First-principles data

[r²SCAN+rVV10] Y5S7 (space group C2/m), neutral S interstitial, 36-atom cell: density of electronic states g(E) within roughly 0.4 eV on either side of the Fermi level = 0.091 states/eV per atom
[r²SCAN+rVV10] ZrFeCo2 (space group C2/m, No. 12), neutral Co antisite on the Fe site (site 1 of 2), 36-atom cell: density of electronic states g(E) within roughly 0.4 eV on either side of the Fermi level = 0.894 states/eV per atom, spin polarization near EF = -39.87 %, total magnetic moment per cell = 40.17 μB, largest local magnetic moment (spin contribution) = 2.799 μB